Computed values

rev-vdW-DF2 run on unpassivated (110) face of rutile-structured TiO2, ordered monolayer of the thiol C11H24OS (R-SH → RS* + H*, R = 11-hydroxyundecyl, H* on a surface anion), surface density 5.23 molecules per nm², 2 in each cell (remark: this kind of calculation missed its lab check; sensitive to the slab's thickness; such changes were mostly too negative; not every molecule is bonded to the surface; protons moved, so the layer isn't quite the equation's product) finished: change in work function on coating (the step in the vacuum level, with no band bending) = 0.88 eV
optB88-vdW on rev-vdW-DF2 geometries run on pristine (10-10) surface of wurtzite ZnO, ordered monolayer of the carboxylic acid C7HF5O2 (R-COOH → RCOO* + H*, R = pentafluorophenyl, H* on a surface anion), surface density 2.39 molecules per nm², 2 in each cell (remark: this kind of calculation missed its lab check; such changes were mostly too negative) finished: change in work function on coating (the step in the vacuum level, with no band bending) = -0.12 eV
BEEF-vdW on rev-vdW-DF2 geometries run on clean Ir(111) single-crystal surface, ordered monolayer of the thiol C7H8S (R-SH → RS* + ½ H2, R = benzyl), surface density 4.49 molecules per nm², 2 in each cell (remark: this kind of calculation missed its lab check; such changes were mostly too negative) finished: change in work function on coating = -1.86 eV
optB88-vdW on rev-vdW-DF2 geometries run on unmodified ZrO2(-111) in the monoclinic phase, ordered monolayer of the phosphonic acid C7H9O3P (R-PO(OH)2 → RPO3H* + H*, R = benzyl, H* on a surface anion), surface density 2.25 molecules per nm², 1 in each cell (remark: this kind of calculation missed its lab check; such changes were mostly too negative; protons moved, so the layer isn't quite the equation's product) finished: change in work function on coating (the step in the vacuum level, with no band bending) = -0.67 eV
BEEF-vdW on rev-vdW-DF2 geometries run on pristine RuAl(110), ordered monolayer of the alkyne C14H26 (R-C≡CH → RCC* + ½ H2, R = dodecyl), surface density 3.99 molecules per nm², 1 in each cell (remark: this kind of calculation missed its lab check; r2SCAN+rVV10's magnetism here may be an artefact; such changes were mostly too negative) finished: change in work function on coating = -0.65 eV
optB88-vdW on rev-vdW-DF2 geometries run on bare (0001) surface of α-Al2O3, ordered monolayer of the phosphonic acid C11H26NO3P (R-PO(OH)2 → RPO3H* + H*, R = 11-aminoundecyl, H* on a surface anion), surface density 2.56 molecules per nm², 1 in each cell (remark: this kind of calculation missed its lab check; such changes were mostly too negative; protons moved, so the layer isn't quite the equation's product; includes a rearrangement of the surface) finished: change in work function on coating (the step in the vacuum level, with no band bending) = -0.12 eV
optB88-vdW on rev-vdW-DF2 geometries run on bare tetragonal SrTiO3(001), TiO2-ended, ordered monolayer of the amine C18H39N (R-NH2 → RNH2*, R = octadecyl), surface density 3.3 molecules per nm², 1 in each cell (remark: this kind of calculation missed its lab check; such changes were mostly too negative) finished: change in work function on coating (the step in the vacuum level, with no band bending) = -2.09 eV
rev-vdW-DF2 run on clean hexagonal La2O3(0001) slab, ordered monolayer of the sulfonic acid C6H6O3S (R-SO3H → RSO3* + H*, R = phenyl, H* on a surface anion), surface density 2.99 molecules per nm², 2 in each cell (remark: this kind of calculation missed its lab check; such changes were mostly too negative; includes a rearrangement of the surface) finished: change in work function on coating (the step in the vacuum level, with no band bending) = -1.69 eV
rev-vdW-DF2 run on pristine RuO2(110), ordered monolayer of the carboxylic acid C13H26O2 (R-COOH → RCOO* + H*, R = dodecyl, H* on a surface anion), surface density 3.4 molecules per nm², 2 in each cell (remark: this kind of calculation missed its lab check; r2SCAN+rVV10's magnetism here may be an artefact; such changes were mostly too negative; without spin, though the layer may be magnetic) finished: change in work function on coating = -0.87 eV
BEEF-vdW on rev-vdW-DF2 geometries run on bare Ta(110), ordered monolayer of the carboxylic acid C12H24O2 (R-COOH → RCOO* + ½ H2, R = undecyl), 3.72 molecules per nm², 2 per cell (remark: this kind of calculation missed its lab check; such changes were mostly too negative; a carboxylate has bent over, and binds through its carbon too) finished: change in work function on coating = -1.18 eV
r²SCAN+rVV10 on rev-vdW-DF2 geometries run on hydroxylated monoclinic HfO2(001), with 7.6 bridging OH per nm², ordered monolayer of the aminosilane C14H16F17NSi (O-H* + R-SiMe2(NMe2) → O-SiMe2R* + HNMe2, R = 1H,1H,2H,2H-perfluorodecyl), 2.53 molecules per nm², 2 per cell (remark: this kind of calculation missed its lab check; such changes were mostly too negative) finished: change in work function on coating (the step in the vacuum level, with no band bending) = 0.51 eV
optB88-vdW on rev-vdW-DF2 geometries run on clean Ru(10-10) single-crystal surface, ordered monolayer of the amine C6H7N (R-NH2 → RNH2*, R = phenyl), surface density 4.36 molecules per nm², 2 in each cell (remark: this kind of calculation missed its lab check; such changes were mostly too negative; noisy by about 0.05 eV) finished: change in work function on coating = -2.18 eV